## amorphous Al2O3/amorphous InGaZnO4 heterostructure, In on Al's site (charge 0; 5.1 Å into the amorphous Al2O3 from the interface; nearest its centre are In at 0.0 Å, O at 2.0 Å and O at 2.0 Å) in a stack
PBEsol on HSE06 geometries results
remark: atoms' shifts narrowly missed their lab check; one small model of the interface
initial-state O 1s BE with the defect minus that without it, for one atom 3.5 Å from the defect center: 0.01 eV
initial-state Al 2p BE with the defect minus that without it, for one atom 3.5 Å from the defect center: 0.00 eV
defect-induced initial-state O 1s binding-energy shift averaged over 2 atoms 3.6 Å from the defect center: -0.01 eV

## amorphous Al2O3 between Mo(110) electrodes with 6.2 more O per nm², interstitial B (1.2 Å outside the electrode's outer plane; nearest its centre are B at 0.0 Å, O at 1.4 Å and Mo at 2.2 Å) in a stack
PBEsol on r2SCAN geometries results
remark: atoms' shifts narrowly missed their lab check; one small model of the interface; the stack has a lower, rebuilt form; includes a wider rearrangement of the stack; atoms move off their sites
initial-state O 1s BE with the defect minus that without it, for one atom 1.4 Å from the defect center: -0.39 eV
initial-state Mo 3d BE with the defect minus that without it, for one atom 2.2 Å from the defect center: -0.67 eV
defect-induced initial-state Mo 3d binding-energy shift averaged over 2 atoms 2.3 Å from the defect center: -0.34 eV
initial-state Mo 3d BE with the defect minus that without it, for one atom 2.6 Å from the defect center: 0.13 eV
initial-state Al 2p BE with the defect minus that without it, for one atom 2.7 Å from the defect center: -0.54 eV
defect-induced initial-state O 1s binding-energy shift averaged over 2 atoms 2.9 Å from the defect center: -0.10 eV

## orthorhombic Hf0.5Zr0.5O2 between TiN(111) electrodes with 5.6 more O per nm², O vacancy (3.9 Å into the orthorhombic Hf0.5Zr0.5O2 from the electrode's outer plane that the polarization points towards; nearest its centre are Hf at 1.9 Å, Zr at 2.0 Å and Hf at 2.1 Å) in a stack
PBEsol on r2SCAN geometries results
remark: atoms' shifts narrowly missed their lab check; one small model of the interface; the oxide has a head-to-head domain wall
defect-induced initial-state O 1s binding-energy shift for one atom 3.3 Å from the defect center (lower-valued of 2 site types at that distance): -0.09 eV
defect-induced initial-state O 1s binding-energy shift for one atom 3.3 Å from the defect center (higher-valued of 2 site types at that distance): 0.04 eV
initial-state O 1s BE with the defect minus that without it, for one atom 3.4 Å from the defect center: -0.02 eV
initial-state Hf 4f BE with the defect minus that without it, for one atom 3.6 Å from the defect center: -0.02 eV
initial-state O 1s BE with the defect minus that without it, for one atom 3.6 Å from the defect center: -0.21 eV

## amorphous HfO2/amorphous InGa3Zn2O8 heterostructure, Ga vacancy with added H (charge -2; 3.0 Å into the amorphous InGa3Zn2O8 from the interface; nearest its centre are H at 0.4 Å, O at 1.2 Å and O at 1.9 Å) in a stack
PBEsol on HSE06 geometries results
remark: atoms' shifts narrowly missed their lab check; one small model of the interface; includes a wider rearrangement of the stack; an unsure alignment
initial-state O 1s BE with the defect minus that without it, for one atom 1.2 Å from the defect center: 0.65 eV
initial-state O 1s BE with the defect minus that without it, for one atom 1.9 Å from the defect center: -0.93 eV
initial-state O 1s BE with the defect minus that without it, for one atom 2.3 Å from the defect center: -1.12 eV
initial-state Ga 2p BE with the defect minus that without it, for one atom 2.4 Å from the defect center: 0.23 eV
initial-state O 1s BE with the defect minus that without it, for one atom 2.5 Å from the defect center: -1.23 eV
initial-state Zn 2p BE with the defect minus that without it, for one atom 2.6 Å from the defect center: -0.75 eV

## amorphous Al2O3/amorphous InGa3Zn2O8 heterostructure, Al on Ga's site (charge 0; 2.1 Å into the amorphous InGa3Zn2O8 from the interface; nearest its centre are Al at 0.0 Å, O at 1.8 Å and O at 1.8 Å) in a stack
PBEsol on HSE06 geometries results
remark: atoms' shifts narrowly missed their lab check; one small model of the interface
defect-induced initial-state O 1s binding-energy shift averaged over 2 atoms 3.7 Å from the defect center: 0.01 eV

## W(110)/amorphous Al2O3/W(110) with an excess of 6.2 O atoms nm⁻², O vacancy (3.8 Å into the amorphous Al2O3 from the electrode's outer plane; nearest its centre are O at 1.5 Å, Al at 1.9 Å and Al at 2.2 Å) in a stack
PBEsol on r2SCAN geometries results
remark: atoms' shifts narrowly missed their lab check; one small model of the interface; the stack has a lower, rebuilt form; includes a wider rearrangement of the stack; a lower structure may be missing
initial-state O 1s BE with the defect minus that without it, for one atom 1.5 Å from the defect center: 1.00 eV
initial-state Al 2p BE with the defect minus that without it, for one atom 1.9 Å from the defect center: 0.37 eV
initial-state Al 2p BE with the defect minus that without it, for one atom 2.2 Å from the defect center: 0.53 eV
initial-state Al 2p BE with the defect minus that without it, for one atom 2.3 Å from the defect center: 0.77 eV
initial-state O 1s BE with the defect minus that without it, for one atom 2.5 Å from the defect center: 0.10 eV
defect-induced initial-state O 1s binding-energy shift for one atom 2.6 Å from the defect center (lower-valued of 2 site types at that distance): 0.62 eV

## metal-insulator-metal stack (amorphous SiO2, TaN(001) electrodes, O excess of 4.0 atoms/nm²), O vacancy (3.9 Å into the amorphous SiO2 from the electrode's outer plane; nearest its centre are Si at 1.2 Å, Si at 1.5 Å and O at 2.4 Å) in a stack
PBEsol on r2SCAN geometries results
remark: atoms' shifts narrowly missed their lab check; one small model of the interface
initial-state O 1s BE with the defect minus that without it, for one atom 3.8 Å from the defect center: -0.04 eV
defect-induced initial-state Si 2p binding-energy shift for one atom 4.0 Å from the defect center (lower-valued of 2 site types at that distance): -0.04 eV
defect-induced initial-state Si 2p binding-energy shift for one atom 4.0 Å from the defect center (higher-valued of 2 site types at that distance): 0.03 eV
initial-state O 1s BE with the defect minus that without it, for one atom 4.0 Å from the defect center: 0.02 eV

## orthorhombic Hf0.5Zr0.5O2(100) on amorphous SiO2, O vacancy with 2 Al in place of Zr and Hf beside it (charge 0; 1.2 Å into the orthorhombic Hf0.5Zr0.5O2 from the interface; nearest its centre are O at 1.9 Å, O at 1.9 Å and Al at 2.0 Å) in a stack
PBEsol on HSE06 geometries results
remark: atoms' shifts narrowly missed their lab check; one small model of the interface; the alloy is an ordered stand-in
defect-induced initial-state O 1s binding-energy shift for one atom 3.8 Å from the defect center (lower-valued of 2 site types at that distance): -0.89 eV
defect-induced initial-state O 1s binding-energy shift for one atom 3.8 Å from the defect center (higher-valued of 2 site types at that distance): 0.27 eV
initial-state O 1s BE with the defect minus that without it, for one atom 3.9 Å from the defect center: 0.08 eV
initial-state O 1s BE with the defect minus that without it, for one atom 4.2 Å from the defect center: -0.08 eV
initial-state O 1s BE with the defect minus that without it, for one atom 4.3 Å from the defect center: -0.14 eV
initial-state Hf 4f BE with the defect minus that without it, for one atom 4.6 Å from the defect center: 0.04 eV

## amorphous HfO2/amorphous SiO2 heterostructure, interstitial O (charge -2; 1.4 Å into the amorphous SiO2 from the interface; nearest its centre are O at 0.0 Å, Si at 1.6 Å and Hf at 2.0 Å) in a stack
PBEsol on HSE06 geometries results
remark: atoms' shifts narrowly missed their lab check; one small model of the interface; includes a wider rearrangement of the stack; a lower structure may be missing
initial-state O 1s BE with the defect minus that without it, for one atom 3.0 Å from the defect center: -0.46 eV
initial-state O 1s BE with the defect minus that without it, for one atom 3.2 Å from the defect center: -0.17 eV
initial-state Si 2p BE with the defect minus that without it, for one atom 3.3 Å from the defect center: -0.53 eV
initial-state O 1s BE with the defect minus that without it, for one atom 3.3 Å from the defect center: -0.43 eV
defect-induced initial-state O 1s binding-energy shift for one atom 3.4 Å from the defect center (lower-valued of 2 site types at that distance): -0.46 eV
defect-induced initial-state O 1s binding-energy shift for one atom 3.4 Å from the defect center (higher-valued of 2 site types at that distance): -0.32 eV

## SiO2 film on Si3N4, Si dangling bond (backed by two N and one O) with As in place of the Si (charge 0; 0.4 Å into the amorphous Si3N4 from the interface; nearest its centre are As at 0.0 Å, O at 1.8 Å and N at 1.8 Å) in a stack
PBEsol on HSE06 geometries results
remark: atoms' shifts narrowly missed their lab check; one small model of the interface
initial-state O 1s BE with the defect minus that without it, for one atom 1.8 Å from the defect center: 0.00 eV
initial-state N 1s BE with the defect minus that without it, for one atom 1.8 Å from the defect center: 0.35 eV
initial-state N 1s BE with the defect minus that without it, for one atom 2.0 Å from the defect center: 0.06 eV
initial-state Si 2p BE with the defect minus that without it, for one atom 2.6 Å from the defect center: -0.14 eV
initial-state Si 2p BE with the defect minus that without it, for one atom 2.9 Å from the defect center: -0.09 eV
initial-state Si 2p BE with the defect minus that without it, for one atom 3.0 Å from the defect center: -0.08 eV

## Hf0.5Zr0.5O2/SiO2 on Si(001), interstitial H (charge +1; 1.2 Å into the amorphous SiO2 from the SiO2/Hf0.5Zr0.5O2 interface nearest the channel's lower face; nearest its centre are H at 0.0 Å, O at 1.0 Å and O at 2.1 Å) in a stack
PBEsol on HSE06 geometries results
remark: atoms' shifts narrowly missed their lab check; one small model of the interface
defect-induced initial-state O 1s binding-energy shift for one atom 3.0 Å from the defect center (higher-valued of 2 site types at that distance): 0.52 eV
initial-state O 1s BE with the defect minus that without it, for one atom 3.2 Å from the defect center: 0.21 eV
initial-state O 1s BE with the defect minus that without it, for one atom 3.3 Å from the defect center: 0.40 eV
initial-state O 1s BE with the defect minus that without it, for one atom 3.5 Å from the defect center: 0.42 eV

## Al2O3/GaN(0001) stack, interstitial H (charge -1; 4.2 Å into the amorphous Al2O3 from the interface at the Ga face (0001) of GaN; nearest its centre are H at 0.0 Å, Al at 1.6 Å and Al at 2.1 Å) in a stack
PBEsol on HSE06 geometries results
remark: atoms' shifts narrowly missed their lab check; one small model of the interface; the glass has partly ordered
initial-state O 1s BE with the defect minus that without it, for one atom 3.0 Å from the defect center: -0.44 eV
initial-state Al 2p BE with the defect minus that without it, for one atom 3.1 Å from the defect center: -0.45 eV
initial-state O 1s BE with the defect minus that without it, for one atom 3.2 Å from the defect center: -0.39 eV
initial-state O 1s BE with the defect minus that without it, for one atom 3.3 Å from the defect center: -0.28 eV

## Si(001)/SiO2/HfO2 stack, O vacancy (charge 0; 2.5 Å into the amorphous SiO2 from the Si/SiO2 interface at the channel's lower face; nearest its centre are O at 2.0 Å, O at 2.4 Å and Si at 2.6 Å) in a stack
PBEsol on HSE06 geometries results
remark: atoms' shifts narrowly missed their lab check; one small model of the interface; atoms move off their sites
initial-state O 1s BE with the defect minus that without it, for one atom 2.0 Å from the defect center: 0.09 eV
initial-state O 1s BE with the defect minus that without it, for one atom 2.4 Å from the defect center: 0.04 eV
initial-state Si 2p BE with the defect minus that without it, for one atom 2.6 Å from the defect center: -0.43 eV
defect-induced initial-state O 1s binding-energy shift for one atom 2.7 Å from the defect center (lower-valued of 2 site types at that distance): -0.06 eV
defect-induced initial-state O 1s binding-energy shift for one atom 2.7 Å from the defect center (higher-valued of 2 site types at that distance): 0.07 eV
initial-state O 1s BE with the defect minus that without it, for one atom 2.8 Å from the defect center: -0.16 eV

## monoclinic HfO2(010) film with Mo(110) top and bottom electrodes and 5.6 × 10¹⁴ cm⁻² of extra oxygen, Al on Hf's site (3.3 Å into the monoclinic HfO2(010) from the electrode's outer plane; nearest its centre are Al at 0.0 Å, O at 1.8 Å and O at 1.8 Å) in a stack
PBEsol on r2SCAN geometries results
remark: atoms' shifts narrowly missed their lab check; one small model of the interface; atoms move off their sites
defect-induced initial-state O 1s binding-energy shift for one atom 1.8 Å from the defect center (lower-valued of 2 site types at that distance): -0.20 eV
defect-induced initial-state O 1s binding-energy shift for one atom 1.8 Å from the defect center (higher-valued of 2 site types at that distance): 0.05 eV
defect-induced initial-state O 1s binding-energy shift for one atom 1.9 Å from the defect center (lower-valued of 2 site types at that distance): -0.15 eV
defect-induced initial-state O 1s binding-energy shift for one atom 1.9 Å from the defect center (higher-valued of 2 site types at that distance): 0.01 eV
initial-state O 1s BE with the defect minus that without it, for one atom 2.1 Å from the defect center: -0.30 eV
initial-state O 1s BE with the defect minus that without it, for one atom 2.8 Å from the defect center: -0.23 eV

## amorphous HfO2/amorphous InGaZnO4 heterostructure, O vacancy (charge 0; 0.9 Å into the amorphous InGaZnO4 from the interface; nearest its centre are Ga at 1.5 Å, Ga at 1.8 Å and O at 2.2 Å) in a stack
PBEsol on HSE06 geometries results
remark: atoms' shifts narrowly missed their lab check; one small model of the interface
initial-state O 1s BE with the defect minus that without it, for one atom 3.2 Å from the defect center: 0.14 eV
initial-state Hf 4f BE with the defect minus that without it, for one atom 3.2 Å from the defect center: -0.13 eV
initial-state O 1s BE with the defect minus that without it, for one atom 3.3 Å from the defect center: -0.06 eV
initial-state O 1s BE with the defect minus that without it, for one atom 3.4 Å from the defect center: -0.15 eV
initial-state In 3d BE with the defect minus that without it, for one atom 3.5 Å from the defect center: 0.17 eV

## amorphous Al2O3 on amorphous In3GaZn2O8, O vacancy with added NH (charge +6; 0.6 Å into the amorphous In3GaZn2O8 from the interface; nearest its centre are H at 0.5 Å, N at 0.5 Å and O at 1.6 Å) in a stack
PBEsol on HSE06 geometries results
remark: atoms' shifts narrowly missed their lab check; one small model of the interface; includes a wider rearrangement of the stack; an unsure alignment; atoms move off their sites; the passivant doesn't stay bonded at the defect
initial-state O 1s BE with the defect minus that without it, for one atom 3.0 Å from the defect center: 1.12 eV
initial-state Zn 2p BE with the defect minus that without it, for one atom 3.1 Å from the defect center: 1.44 eV
defect-induced initial-state O 1s binding-energy shift for one atom 3.1 Å from the defect center (lower-valued of 2 site types at that distance): 0.64 eV
defect-induced initial-state O 1s binding-energy shift for one atom 3.1 Å from the defect center (higher-valued of 2 site types at that distance): 0.97 eV
initial-state Al 2p BE with the defect minus that without it, for one atom 3.2 Å from the defect center: 1.67 eV
initial-state O 1s BE with the defect minus that without it, for one atom 3.3 Å from the defect center: 0.35 eV